4H-silicon carbide (P6₃mc, hexagonal), Be-B pair (Be_Si–B_C), 4H polytype, charge 0, spin 1/2, on the hexagonal site of Si and the quasi-cubic site of C, about Cs symmetry, nucleus: Si with 3 C at 1.87 to 1.90 Å and 1 B at 1.96 Å, 1.96 Å from the atom with the most spin, mean of 2 alike
functional: HSE06
remark: this charge is never the stable one; probably depends on the cell's size
N↑ − N↓ in the atom's Voronoi cell: 0.029 electrons
p-projected spin magnetization within the atom's PAW sphere: 0.018 electrons
atomic d spin population ρd (PAW sphere): 0.007 electrons

monoclinic hafnium oxide (P2₁/c, monoclinic), Ta-Sc pair (Ta_Hf–Sc_Hf), charge -1, spin 1/2, about C1 symmetry, nucleus: Sc with 7 O at 2.06 to 2.34 Å, part of the defect, 3.25 Å from the atom with the most spin
functional: HSE06
N↑ − N↓ in the atom's Voronoi cell: 0.002 electrons
atomic d spin population ρd (PAW sphere): 0.001 electrons

HfZrO4 (Pc), Al on Zr's site next to W on Hf's site, polar orthorhombic phase, Hf and Zr in alternate (001) planes, charge +2, spin 1/2, about C1 symmetry, nucleus: Hf with 7 O at 2.00 to 2.31 Å, 2.28 Å from the atom with the most spin
functional: HSE06
N↑ − N↓ in the atom's Voronoi cell: -0.007 electrons
atomic d spin population ρd (PAW sphere): -0.006 electrons

hafnon (hafnium silicate), Ti-Si pair (Ti_Hf–Si_Hf), charge +1, spin 1/2, about C1 symmetry, nucleus: Hf with 8 O at 2.07 to 2.48 Å, 2.16 Å from the atom with the most spin
functional: DD-PBE0 on HSE06 geometries
N↑ − N↓ in the atom's Voronoi cell: -0.011 electrons